crystal; space group; case; functional; remark; result
Y2ScInN4; C2/m; -; HISS; -; "calculated largest Eg near the Fermi energy 2.523 eV; calculated highest occupied to lowest unoccupied eigenvalue gap 2.523 eV"
triclinic HMnCl3; P-1; -; r²SCAN+rVV10; not the ground state; "calculated largest Eg near the Fermi energy 2.830 eV; calculated highest occupied to lowest unoccupied eigenvalue gap 2.830 eV"
monoclinic ZrGeO4; C2/c; substitutional lead on the zirconium site, 1 out of 4; HSE06; -; "calculated largest Eg near the Fermi energy 3.232 eV; calculated highest occupied to lowest unoccupied eigenvalue gap 3.232 eV"
monoclinic ordered Mg0.625Zn0.375O; Pm; -; DD-RSH-CAM; -; "calculated largest Eg near the Fermi energy 6.195 eV; calculated highest occupied to lowest unoccupied eigenvalue gap 6.195 eV"
rhombohedral TlK2SbCl6; R3; substitutional silicon on the antimony site, 1 out of 4; rev-vdW-DF2; doubtful; calculated largest Eg near the Fermi energy 0.998 eV
M-fergusonite NbLuO4; -; substitutional phosphorus on the oxygen site (3-fold site), 1 out of 16; PBEsol; doubtful; calculated largest Eg near the Fermi energy 0.859 eV
monoclinic Ga4CaO7; C2/c; substitutional ruthenium on the gallium site (site 2 of 2), 1 out of 16; BEEF-vdW; doubtful; calculated largest Eg near the Fermi energy 1.782 eV
cubic InCuRhNb; F-43m; substitutional hafnium on the niobium site, 1 out of 8; HSE06; -; "calculated largest Eg near the Fermi energy 0.262 eV; calculated highest occupied to lowest unoccupied eigenvalue gap 0.000 eV"
tetragonal MnCd4Se4Te; I-4; -; revM06; -; "calculated largest Eg near the Fermi energy 3.116 eV; calculated highest occupied to lowest unoccupied eigenvalue gap 3.116 eV; highest spin moment of any atom 4.564 μ_B"
monoclinic Cd2Sr3P4; C2/m; -; HSE06; -; "calculated largest Eg near the Fermi energy 0.299 eV; calculated highest occupied to lowest unoccupied eigenvalue gap 0.299 eV"
cubic Ta2Ca2O7; Fd-3m; substitutional platinum on the tantalum site, 1 out of 8; r²SCAN+rVV10; -; "calculated largest Eg near the Fermi energy 2.245 eV; calculated highest occupied to lowest unoccupied eigenvalue gap 0.000 eV"
Ba2LaTaO6; R-3; Eu substituting for La, 1 in 4; DD-PBE0; doubtful; "calculated largest Eg near the Fermi energy 3.990 eV; calculated highest occupied to lowest unoccupied eigenvalue gap 3.990 eV"
orthorhombic Ag2CaGeF8; Cmmm; neutral missing fluorine atom (3-fold site), 24 atoms per supercell; DD-RSH-CAM; -; "calculated largest Eg near the Fermi energy 3.322 eV; calculated highest occupied to lowest unoccupied eigenvalue gap 2.810 eV; net spin magnetic moment per cell 1 μ_B; highest spin moment of any atom 0.096 μ_B"
monoclinic Ge2TeS2; Cc; neutral missing tellurium atom, 30 atoms per supercell; r²SCAN0; -; "calculated largest Eg near the Fermi energy 2.824 eV; calculated highest occupied to lowest unoccupied eigenvalue gap 2.824 eV"
cubic AgFr2SbCl6; Fm-3m; -; TM; -; "calculated largest Eg near the Fermi energy 1.537 eV; calculated highest occupied to lowest unoccupied eigenvalue gap 1.537 eV"
MnCa2Br6; -; 2D slab; HISS; -; "calculated largest Eg near the Fermi energy 5.613 eV; calculated highest occupied to lowest unoccupied eigenvalue gap 5.613 eV; highest spin moment of any atom 4.714 μ_B"